Ga8N5P3 (P3m1, No. 156) was studied in BEEF-vdW, where its ΔHf equals -0.21 eV/atom.